Computed values

Formula	Case	Functional	Remark	Formation energy with Fermi level in mid gap [eV]	Most stable charge with Fermi level in mid gap [e]
B1 magnesium monoxide	substitutional hafnium impurity at the magnesium site, with the pure elements as reservoirs	r2SCAN with HSE06 band edges	not checked against measurements	-0.65	2